formula, case, theory, remark, energy relative to the bulk β (C2/m) phase and free H2O at 0 K [meV per cation]
"freestanding Ga2O3 membrane with (100) faces and 6 cation layers, taken from the β polymorph (C2/m)", "orientation referred to a 12.2 Å × 3.0 Å × 5.8 Å cell, 2×1 periodic cell, after adsorption of 2 H2O per 35 Å² on each face", PBEsol on r2SCAN+rVV10 geometries, not checked against measurements, -6.1